First-principles data

HfS₃ (P2₁/m), uniaxial [010] strain of +4.5%, laterally clamped by r2SCAN+D3(BJ) (remark: without LO-TO splitting) → highest optical phonon frequency at Γ 536 cm⁻¹; vs lab value: unstrained HfS3 (ZrSe3 type, P21/m): highest zone-centre phonon = 525 cm⁻¹ (Bu mode, S-S pair stretch, infrared transmission)